amorphous 2:2:1 indium-gallium-zinc oxide, O atom (bonded to 2 In, 1 Ga and 1 Zn; 3.52 Å from the defect) at interstitial H (charge -1; as a hydroxyl; nearest metals In at 2.6 Å, In at 2.6 Å, In at 2.7 Å, Ga at 2.8 Å and In at 2.8 Å); DFT-r2SCAN (remark: such values missed their lab check; a learned potential made the glass; it may ionize in a larger cell; metals trap two of the electrons, and in HSE06 such forms are almost never as stable as charge +1); C_Q(¹⁷O) 3.68 MHz; EFG asymmetry parameter η 0.40
V_O near the interface of m-HfO$_2$ (001) over amorphous SiO$_2$, 0.2 Å into the monoclinic HfO2 from interface 1, at a site bonded to 2 Hf + 1 Si; HISS (remark: one site in one model; the defect moves or rebonds away from this site; the same calculation in HSE06 missed its lab check); height of the +2/0 charge-state transition level above the valence band maximum of monoclinic HfO$_2$ 5.19 eV